Computed values

## monoclinic ordered Rb$_{1.5}$Cs$_{0.5}$AgBi (Pm, #6)
DFT-PBEsol results
remark: doubtful
hole mass (harmonic mean over directions): 2.306 m_e